Ga₅BN₆ (R3) by GFN1-xTB (tight binding) => K0 120 GPa
BiSbN₂Cl₂ (Cmmm) by SevenNet-l3i5 (machine-learned potential) (remark: without LO-TO splitting) => ω_max(Γ) 731 cm^-1
Pt2SiGe (Pmc21) by GGA-PBE => calculated density 12.61 g/cm³, mean nearest-neighbour distance 2.450 Å, cell length a 3.687 Å, b lattice parameter 6.098 Å, length of lattice vector c 5.749 Å, mean Pt-site bond distance (CN = 10) 2.740 Å
gold chromium gallium oxide AuCr₂GaO₄ (C2/m), (001) plane strained biaxially by +2%, remaining dimensions unchanged by GGA-PBEsol (remark: not the ground state) => mean nearest-neighbour distance 2.017 Å, minimum distance from O to its nearest neighbors 1.956 Å, maximum first-shell bond length around oxygen 2.190 Å
Ga₄AsSb₃ (P-43m) by LDA+SOC (remark: doubtful) => density of states within about 0.2 eV of the Fermi energy 0.031 states/eV per atom
Nb-Cu-Co compound NbCuCo₂ (P4/mmm) by GGA-PBEsol => heat of formation -0.1 eV/atom
potassium molybdenum oxide KMo₂O₄ (Fd-3m) by DFT-LDA (remark: not the ground state) => net spin moment 0.2 μ_B/atom
MnIrAl2 (P4/mmm) by SevenNet-0 (machine-learned potential) => heat of formation -0.6 eV/atom